Simulation summary

model 2 of the SiO2/Si(001) interface, regular Si-Si bond with added H and OH (charge 0; 0.6 Å into the Si from the interface; nearest its centre are Si at 0.7 Å, O at 1.3 Å and O at 1.4 Å) in a stack by PBEsol on HSE06 geometries (remark: atoms' shifts narrowly missed their lab check; one small model of the interface) => defect-induced Si 2p BE shift in the initial-state approximation (one atom, 0.7 Å from the defect center) 0.09 eV, defect-induced O 1s BE shift in the initial-state approximation (one atom, 1.3 Å from the defect center) 0.19 eV, defect-induced O 1s BE shift in the initial-state approximation (one atom, 1.4 Å from the defect center) -0.16 eV, defect-induced Si 2p BE shift in the initial-state approximation (one atom, 2.8 Å from the defect center) 0.21 eV, defect-induced chemical shift of the silicon 2p binding energy (initial state, one atom, lower-valued of 2 environments at 2.9 Å from the defect centre) -0.12 eV, defect-induced initial-state Si 2p binding-energy shift for one atom 2.9 Å from the defect center (higher-valued of 2 site types at that distance) -0.01 eV